DFT results

hexagonal LaPdPt4 (P-6m2) by DFT-r2SCAN => Pt 5d orbital occupancy per atom 8.9, barycentre of the filled part of the Pt 5d band referenced to the Fermi energy -3.34 eV
triclinic PbRuF6 (P-1) by DFT-r2SCAN => saturation magnetic polarisation J_s 0.19 T
Sr2CaBiP (P4/mmm) by r2SCAN+rVV10 => effective mass of electrons 0.08 mₑ
monoclinic Zr2NiGeSi (C2/m) by DFT-r2SCAN => absorption cross section per particle volume (C_abs/V) for a small sphere immersed in water, 400 to 700 nm 13 μm²/μm³, absorption cross section per particle volume (C_abs/V) for a small sphere immersed in water, 700 to 1350 nm 5.0 μm²/μm³
Na2PtI6 (R-3) by r2SCAN+rVV10 => Pt 5d orbital occupancy per atom 8.7, centroid of the occupied Pt 5d PDOS (E_VBM = 0) -3.49 eV, I 5p orbital occupancy per atom 5.3, centroid of the occupied I 5p PDOS (E_VBM = 0) -1.63 eV
cubic LiTaIrGa (F-43m) by DFT-r2SCAN => calculated energy band gap 1.06 eV
monoclinic ScHfZr2As4 (P2/m) by DFT-r2SCAN => optical reflectivity R at 450 nm 39 %, optical reflectivity R at 550 nm 36 %, optical reflectivity R at 633 nm 35 %, optical reflectivity R at 650 nm 35 %
monoclinic Ca(OH)I (C2/m) by DFT-HSE06 => calculated minimum vertical gap between the valence and conduction bands 5.09 eV, calculated band gap in the presence of spin-orbit coupling 4.82 eV, calculated smallest same-k valence-to-conduction gap with SOC 4.89 eV
tetragonal Hf2TaFe (P4/mmm) by DFT-r2SCAN => total magnetic moment per atom 0.13 μB/atom
orthorhombic Ca3Cd2In (Cmmm) by DFT-r2SCAN => formation energy -0.45 eV/atom
monoclinic Y2CuSi2 (C2/m) by DFT-r2SCAN => saturation magnetic polarisation J_s 0.091 T, spin polarization of the density of states at the Fermi level -40 %
Ca2NF (I41/amd) by r2SCAN shifted to the HSE06 gap => refractive index extrapolated to infinite wavelength 2.02, ε_inf 4.08, refractive index at 589 nm 2.12, birefringence Δn at long wavelengths 0.096, birefringence at 589 nm 0.125, ν_d 13